Computed values

Pb<sub>2</sub>GdSbO<sub>6</sub> [C2/m] by r²SCAN => electrons per atom (filled shells, O 2p) 5.0, band centre from the valence band top (filled shells, O 2p) -2.25 eV
N<sub>2</sub>TeS<sub>2</sub> [C2/m] by r2SCAN+rVV10 => electrons per atom (filled shells, S 3p) 4.4, band centre from the valence band top (filled shells, S 3p) -2.44 eV
MgCu<sub>2</sub>Ga [Fm-3m] by r²SCAN => electrons per atom (filled shells, Cu 3d) 9.8, band centre from the Fermi level (filled shells, Cu 3d) -3.64 eV, electrons per atom (filled shells, Ga 4s) 1.4, band centre from the Fermi level (filled shells, Ga 4s) -7.16 eV, electrons per atom (filled shells, Ga 4p) 3.3, band centre from the Fermi level (filled shells, Ga 4p) -3.52 eV
LaYO<sub>2</sub>(O<sub>2</sub>) [Cm] by r²SCAN => electrons per atom (filled shells, La 5d) 1.1, band centre from the valence band top (filled shells, La 5d) -2.47 eV, electrons per atom (filled shells, La 4f) 0.2, band centre from the valence band top (filled shells, La 4f) -1.46 eV, electrons per atom (filled shells, Y 4d) 1.1, band centre from the valence band top (filled shells, Y 4d) -2.20 eV
SrCuScSe<sub>3</sub> [Pnma] by r²SCAN => electrons per atom (filled shells, Cu 3d) 9.8, band centre from the valence band top (filled shells, Cu 3d) -2.23 eV, electrons per atom (filled shells, Sc 3d) 1.7, electrons per atom (filled shells, Se 4p) 5.0, band centre from the valence band top (filled shells, Se 4p) -3.13 eV
NaDyNiWO6 [P21] by r2SCAN+U => electrons per atom (filled shells, O 2p) 5.0, band centre from the valence band top (filled shells, O 2p) -2.55 eV
AgAuSnSe<sub>4</sub> [Imma] by r2SCAN+rVV10 => electrons per atom (filled shells, Ag 4d) 9.8, band centre from the Fermi level (filled shells, Ag 4d) -4.16 eV, electrons per atom (filled shells, Au 5d) 9.3, band centre from the Fermi level (filled shells, Au 5d) -4.91 eV, electrons per atom (filled shells, Sn 5s) 1.3, band centre from the Fermi level (filled shells, Sn 5s) -8.29 eV
CrRh4Ga3 [R-3m] by r²SCAN => electrons per atom (filled shells, Ga 4p) 2.1, band centre from the Fermi level (filled shells, Ga 4p) -4.38 eV
MgNi<sub>2</sub>O<sub>4</sub> [Cmcm] by r2SCAN+U => electrons per atom (filled shells, Ni 3d) 8.1, band centre from the Fermi level (filled shells, Ni 3d) -3.75 eV, electrons per atom (filled shells, O 2p) 5.1, band centre from the Fermi level (filled shells, O 2p) -3.57 eV
TaNiAl [Amm2] by r²SCAN => electrons per atom (filled shells, Ta 5d) 4.1, band centre from the Fermi level (filled shells, Ta 5d) -2.17 eV, electrons per atom (filled shells, Ni 3d) 8.8, band centre from the Fermi level (filled shells, Ni 3d) -2.42 eV, electrons per atom (filled shells, Al 3p) 2.5, band centre from the Fermi level (filled shells, Al 3p) -3.74 eV
LiCuPu<sub>2</sub>O<sub>8</sub> [Cmmm] by r2SCAN+U => electrons per atom (filled shells, O 2p) 4.5, band centre from the Fermi level (filled shells, O 2p) -3.10 eV
Fr<sub>4</sub>FeGa<sub>3</sub>S<sub>8</sub> [P1] by r2SCAN+rVV10 => electrons per atom (filled shells, Fe 3d) 6.2, band centre from the valence band top (filled shells, Fe 3d) -3.60 eV, electrons per atom (filled shells, Ga 4s) 0.9, band centre from the valence band top (filled shells, Ga 4s) -7.31 eV, electrons per atom (filled shells, Ga 4p) 1.7, electrons per atom (filled shells, S 3p) 4.8